quartz (SiO$_{2}$) (P3$_{2}$21), Mg$_\text{Si}$–F$_\text{O}$ center, charge -1, atom: F with 1 Si at 1.61 Å and 1 Mg at 2.04 Å, part of the defect
functional: r2SCAN ΔSCF
remark: such values missed their lab check, which had only other elements
F 1s core-level shift with respect to F_O in the +1 charge state: -3.30 eV
F 1s initial-state CLS vs. F_O (q = +1): -3.57 eV
final-state relaxation contribution to the F 1s BE shift (reference: F on the O sublattice at charge +1): 0.27 eV

bare alpha-Al$_{2}$O$_{3}$ (0001), F atom (bonded to C; F-C 1.33 Å; one of 3 alike) of intact adsorbed hexafluorobutadiene, coverage 0.73 per nm²
functional: PBEsol ΔSCF on r2SCAN+rVV10 geometries
remark: not checked against measurements
shift in fluorine 1s binding energy from that of fluorine bonded to carbon at a distance of 1.31 Å in C$_{4}$F$_{6}$ vapour: -2.50 eV